Simulation summary

formula & case & functional & remark & mean N-Ir ICOHP (added N bonded to 3 Ir) [eV] & mean N-Ir bond order ICOBI (added N bonded to 3 Ir) \\
\hline
initially bare Ir(100), after adsorbing 3.4 N per nm² & 1.18 nm² cell & r2SCAN+rVV10 & a rebuilt layer, which a real surface needn't reach; from a provisional projection & -5.29 & 0.72 \\